Simulation summary

1. Nb$_2$CAs MAX phase, (10-10) slab, terminated by As (out of Nb$_2$As), with 2 Nb (out of Nb$_2$As) and 2 C beneath: DFT (r2SCAN) work function 4.30 eV
2. Sc5Sn3Si (space group P63/mcm), (10-11) surface, ending in half a plane of Sc2Si over Sn: DFT (r2SCAN) work function 3.59 eV
3. C15 TaCo$_2$, (110) slab, TaCo-terminated, with Co beneath: DFT (r2SCAN) work function 4.24 eV
4. Sc$_4$ZrN$_5$ (space group Immm), (011) slab, terminated by a half layer of N, with Sc, N, Sc, N and Zr beneath: DFT (r2SCAN) work function 2.86 eV
5. Mo2S3 (space group P21/m), (20-1) surface, ending in Mo over half a plane of S, S and 2 S: DFT (r2SCAN) work function 4.26 eV
6. AlTi$_7$N$_8$ (space group Fm-3m), (111) slab, terminated by a half layer of Ti, with 4 N beneath: DFT (r2SCAN) work function 3.75 eV
7. WMo$_3$ (space group Immm), (101) slab, W-terminated, with Mo beneath: DFT (r2SCAN) work function 3.94 eV
8. Sr$_3$Al$_2$Ge$_4$ (space group C2/m), (100) slab, terminated by a half layer of Sr, with SrGe beneath: DFT (r2SCAN) work function 2.39 eV
9. Dy$_2$AuAl$_6$Si$_4$ (space group R-3m), (10-14) slab, Si-terminated, with DyAl$_2$ beneath: DFT (r2SCAN) work function 4.13 eV
10. YNi$_4$In (space group F-43m), (100) slab, terminated by a half layer of Y, with 2 Ni beneath: DFT (r2SCAN) work function 3.17 eV
11. Ba$_6$ZnAl (space group I4/mmm), (101) slab, Ba-terminated, with Al beneath: DFT (r2SCAN) work function 2.44 eV
12. Ni$_3$S$_4$ (space group Fd-3m), (111) slab, terminated by a half layer of Ni, with S beneath: DFT (r2SCAN) work function 5.65 eV
13. Zr3Al4C6 (space group R-3m), (10-11) surface, ending in C over Zr and Al: DFT (r2SCAN) work function 4.65 eV
14. WMnIr$_6$ (space group P4/mmm), (100) slab, terminated by 2 Ir, with WIr beneath: DFT (r2SCAN) work function 4.70 eV
15. Sc$_3$Mn$_3$Al$_7$Si$_5$ (space group P6$_3$/mmc), (10-11) slab, terminated by 4 Al, with Si beneath: DFT (r2SCAN) work function 4.28 eV
16. BaLaPt$_2$Zn$_2$ (space group P-3m1), (0001) slab, Ba-terminated, with Zn beneath: DFT (r2SCAN) work function 2.54 eV
17. Sr$_2$CaAg$_2$ (space group P4/mbm), (110) slab, terminated by a half layer of Ca, with Sr beneath: DFT (r2SCAN) work function 2.68 eV
18. BaAg$_5$ (space group P6/mmm), (10-10) slab, Ag-terminated, with 2 Ag beneath: DFT (r2SCAN) work function 4.13 eV
19. YAg$_2$Si$_2$ (space group I4/mmm), (112) slab, Si-terminated, with YAg$_2$ beneath: DFT (r2SCAN) work function 4.35 eV
20. TbNi4Au (space group F-43m), (111) surface, ending in 3 Ni over Au: DFT (r2SCAN) work function 4.63 eV
21. Y3Rh2AgIn3 (space group P-62m), (10-10) surface, ending in half a plane of YAgIn over In: DFT (r2SCAN) work function 3.75 eV
22. Ir$_3$Si$_4$ (space group Pnma), (100) slab, Si-terminated, with Ir beneath: DFT (r2SCAN) work function 4.69 eV
23. TiO (space group P-62m), (10-10) slab, terminated by a half layer of TiO, with Ti beneath: DFT (r2SCAN) work function 3.78 eV; vs experiment: TiO (phase not stated): work function = 4.7 eV (photoemission spectroscopy)
24. SrRhSi$_2$ (space group P2$_1$/m), (10-1) slab, Sr-terminated, with Rh beneath: DFT (r2SCAN) work function 2.51 eV